HSE06 ΔSCF on r2SCAN+rVV10 geometries gives a surface Hf atom (bonded to 6 O and H; 1.4 Å below the adsorbate-free surface's top heavy atom) beside intact adsorbed SiH2(NHtBu)2 on pristine (-111) facet of m-HfO2 (coverage = 0.76/nm2) (remark: its lab check passed, but had no case like this; at best metastable, as a reacted form is lower; less sure for a transition metal in a compound) a core-level Hf 4f7/2 binding-energy shift (relative to the substrate's own line) of 0.06 eV.